Calculated properties

Compound & Space group & System & Functional & Remark & Result \\
\hline
the aqueous cleavage of the Al-O bond of Al(OH)F(H2O)-OAl(OH)2(H2O) (a cluster model of Al2O3) by water & - & 3 further explicit waters, in pure water, hydrolysis & ωB97M-V/SMD//B3LYP-D4 & this method missed its lab check; includes the metal's uptake of water; the metal may hold too few waters; forms with a further bridge, which can be much lower, were left out & electronic energy of the reactant complex relative to the isolated reactants -83.3 kJ mol⁻¹; electronic energy of the transition state relative to the separated reactants (Al-O breaks and H transfer) -37.8 kJ/mol; electronic energy of the product complex relative to the isolated reactants -53.7 kJ mol⁻¹ \\
α-cristobalite SiO2(101) terminated by 4.9 non-geminal single silanol groups per nm² & - & reaction O-H* + Si(nPr)(OMe)3 → O-Si(nPr)(OMe)2* + MeOH (first ligand exchange), in-plane supercell area 1.63 nm² & r²SCAN+rVV10 & this method missed its lab check on barriers; a higher saddle may lie on the way & activation barrier relative to the adsorbed state 0.98 eV; saddle-point energy relative to the separated reactants -0.10 eV; backward barrier from the adsorbed products 1.11 eV \\
O-covered Pt(111) at a coverage of 7.5 O atoms/nm², starting from the clean surface & - & 0.80 nm² slab cell & rev-vdW-DF2//r²SCAN+rVV10 & a rebuilt layer, which a real surface needn't reach; r2SCAN+rVV10 missed its lab check on level shifts; r2SCAN+rVV10's magnetism here may be an artefact & vacuum level relative to the Fermi level 6.32 eV; modification-induced work function change, ΔΦ 0.39 eV \\
Au adatom on Al/Au-terminated fluorite AuAl2(110) & - & bulk-terminated surface & r²SCAN + transition-state theory with r²SCAN vibrations & this method missed its lab check on pure metals' adatoms; may depend on the cell's size; this ideal face wouldn't be stable in equilibrium & log10 D_defect (cm²/s) at 300 °C, ⊥ [-110] -12.9 \\
glassy InGaZnO4 & - & O atom (bonded to 1 In, 1 Ga and 1 Zn; to 1 In, 2 Ga and 1 Zn without the defect; 3.60 Å from the defect) at interstitial H (charge -1; as a hydroxyl; nearest metals Ga at 2.5 Å, In at 2.7 Å, In at 2.9 Å, In at 2.9 Å and Zn at 3.0 Å) & DFT-r2SCAN & such values missed their lab check; a learned potential made the glass; it may ionize in a larger cell; metals trap two of the electrons, and in HSE06 such forms are almost never as stable as charge +1; includes a lasting rearrangement of the glass & oxygen-17 quadrupolar coupling C_Q 4.14 MHz; electric-field-gradient (EFG) asymmetry η 0.67 \\
wurtzite ZnO & P63mc & Li on Zn's site next to a vacancy of Zn, charge -2, spin 1/2, about C1 symmetry, nucleus: Zn with 4 O at 1.93 to 1.98 Å, 1.97 Å from the atom with the most spin & PBEsol on HSE06 geometries & the isotropic part lacks core polarization & a_iso(⁶⁷Zn) -19.4 MHz; ⁶⁷Zn anisotropic hyperfine constant b (A∥ = a + 2b) 3.31 MHz \\
interstitial O near the interface of amorphous HfO2 on amorphous In3GaZn2O8 & - & 1.0 Å into the amorphous HfO2 from interface 1, bonded to 1 In + 2 O at charge +2, bonded to 1 Hf + 1 In + 1 Zn at charge -2 & DFT-HSE06 & one site in one model; a metastable level; the glass itself may hold the carrier; this method missed its lab check; includes rebonding & ΔQ (0/-1) 11.0 amu^½ Å \\
initially clean α-Al2O3(0001) surface after adsorption of 2.9 HCl molecules per nm² & - & 1.37 nm² slab cell & r²SCAN+rVV10 & - & avg. Bader partial charge, added H on 1 O 0.63 e; average H-O distance for added H with 1 bonded O neighbors 0.973 Å \\
Ge & Fd-3m & ordered alloy with Sn on 1 of 2 Ge sites, neutral GeSn cell of symmetry F-43m, in tension along [111], other stresses relaxed & DFT-PBEsol & - & true stress at 1% tensile strain 0.85 GPa; true stress at 2.5% tensile strain 2.19 GPa; true stress at 5% tensile strain 4.33 GPa; true stress at 7.5% tensile strain 6.30 GPa; true stress at 10% tensile strain 7.94 GPa; true stress at 12.5% tensile strain 9.11 GPa \\
zinc-blende indium arsenide & - & In-site Mg (Mg_In), [defect] = 1×10²⁰ cm⁻³, q = -1, ignoring scattering from mobile carriers & HSE06 (partly with r²SCAN force constants) + T-matrix and Boltzmann transport & the same calculation in r2SCAN missed its lab check on dopants that give free carriers; the defect's scattering is probably a little low; the change in the bonds probably reaches beyond the atoms calculated & reduction in lattice thermal conductivity at 300 K 28 %; excess thermal resistivity at 300 K 14 m K/kW \\
amorphous oxide of In and Zn in the atomic ratio 1:1 & - & Zn atom (bonded to 4 O; 3.53 Å from the defect) at an O vacancy (charge +2; the missing O was bonded to 3 In and 1 Zn; nearest metals Zn at 2.1 Å, In at 2.4 Å, In at 2.6 Å, In at 2.7 Å and Zn at 2.8 Å) & DFT-r2SCAN & such values missed their lab check; a learned potential made the glass & QCC C_Q for Zn-67 33.4 MHz; electric-field-gradient (EFG) asymmetry η 0.89 \\
polar orthorhombic (Pca21) ZrO2 with Ba on 3.12% of the cation sites and compensating vacancies on 1.56% of the O sites & - & ε = -2% (biaxial), (001) film, Zr31BaO63 SQS supercell, uniform P reversal, oxygen moving across the cation planes via a Pbcm structure & HSE06 on r²SCAN+rVV10 geometries & not checked against measurements & ΔEsw (switching barrier) 135.0 meV per formula unit \\
Ag_5 on NH-terminated TiN(111), NH filling every site of the next N layer & - & most stable flat-lying geometry & r²SCAN+rVV10 & an idealized termination & shortest Ag-Ag distance in the cluster 2.64 Å; distance to the nearest surface H atom 2.56 Å; Q_Bader of the cluster -0.26 e; cluster-projected net spin moment, Hirshfeld scheme 0.0 Bohr magnetons; binding energy of the cluster to the surface, relative to the free cluster in the same frozen geometry (positive if bound) 1.75 eV \\
diamond cubic Si & Fd-3m & In on Si's site next to interstitial O, charge 0, Cs symmetry, local vibrational mode: the highest of 2, an asymmetric Si-O-Si stretch & DFT-r2SCAN & - & harmonic ¹⁶O → ¹⁸O isotope shift for the defect O atom -48.3 cm^-1 \\
a-SiN:H with 20 at.% H (Si44N62H26 model) & - & reaction Si-H + H2 → Si-H + H2 of one molecule with one Si-H bond, averaged over 3 representative bonds & r²SCAN on r²SCAN+rVV10 geometries & the same calculation in r2SCAN+rVV10 missed its lab check on reaction energies; the glass is a bond-switching model; an exchange, so it measures only a rearrangement of the glass & energy change on reaction (starting from the free gas and the empty glass, by-product lost to the gas phase, negative if energetically favoured) 0.00 eV \\
OH/4H-SiC(0001) (1 OH per surface Si site) & - & etch step (*C)3Si(OH) + HF(g) + H2O(g) → (*C)2SiF(OH) + *CH + H2O(g) (HF breaking the Si-C back bond, with H2O as the proton's relay), A_cell = 0.98 nm² & r²SCAN+rVV10 & this method missed its lab check on barriers; on the hexagonally stacked one of this polytype's two terraces & activation barrier relative to the adsorbed reactants 3.75 eV; relative TS energy (separated reactants = 0) 2.64 eV; backward barrier from the surface-bound products 1.57 eV \\